formula; space group; system; method; remark; result
Al2SeS; -; isolated sheet; RPBE; doubtful; hole effective mass (harmonic mean over directions) 3.079 m_e
NaLiTaNbO6; R3, rhombohedral; -; DFT-PBEsol; doubtful; hole effective mass (harmonic mean over directions) 2.314 m_e
Al5As3Sb2; Cm, monoclinic; -; DFT-PBEsol; doubtful; hole effective mass (harmonic mean over directions) 0.212 m_e
Sn3Si3N8; Pm, monoclinic; -; DFT-PBEsol; doubtful; hole effective mass (harmonic mean over directions) 2.096 m_e
ScGe2SbSe5; P3m1, trigonal; isolated sheet, 1 layer; DFT (LDA); -; hole effective mass (harmonic mean over directions) 0.313 m_e
TaNbO5; P-1; -; DFT-PBEsol; doubtful; hole effective mass (harmonic mean over directions) 4.120 m_e
bismuth telluroiodide; P3m1, trigonal; isolated sheet, 1 layer; r²SCAN+SOC; -; hole effective mass (harmonic mean over directions) 0.702 m_e
HfZr2TiS4O4; C2, monoclinic; -; WC; -; hole effective mass (harmonic mean over directions) 0.325 m_e
In3Al2GaP3As3; Cm; -; RPBE; -; hole effective mass (harmonic mean over directions) 0.159 m_e
SnPtSe4; C2/m; sheet, 2 layers; rev-vdW-DF2; -; hole effective mass (harmonic mean over directions) 0.408 m_e
2H-cadmium iodide; P-3m1, trigonal; isolated sheet, 4 layers; DFT (LDA); -; hole effective mass (harmonic mean over directions) 0.573 m_e
orthorhombic GeS; Pnma; sheet, 1 layer; rev-vdW-DF2; -; hole effective mass (harmonic mean over directions) 0.328 m_e
CrSiTe3; R-3; sheet, 2 layers; PBE+D3(BJ); -; "hole effective mass (harmonic mean over directions) 0.291 m_e; largest atomic spin magnetic moment 2.825 μB"
CsRbSnBr2Cl4; I-4m2; -; DFT-PBE; doubtful; hole effective mass (harmonic mean over directions) 1.587 m_e
Ga4SbAs2P; P-42m, tetragonal; -; LAK; -; "hole effective mass (harmonic mean over directions) 0.121 m_e; mixing enthalpy with respect to P-43m Ga4As3P and P-43m Ga4Sb3P 23.54 meV per atom"
LuSc3Ga2Al2O12; R3, rhombohedral; -; DFT (r2SCAN); -; hole effective mass (harmonic mean over directions) 3.204 m_e